Calculated properties

Calculations on calcium carbide (space group No. 139) with SCAN yield an E_f of -0.11 eV atom⁻¹. Measurements on it find a formation enthalpy of -59.8 kJ/mol (C11, 298 K).